crystal; space group; case; functional; ν_harm [cm^-1]
α-SnO; P4/nmm; vacancy of Sn next to interstitial H, charge -1, C1 but nearly Cs symmetry, local vibrational mode: the 3rd highest of 3, a bend or wag of H across its bond to O; PBEsol at r2SCAN's lattice; 666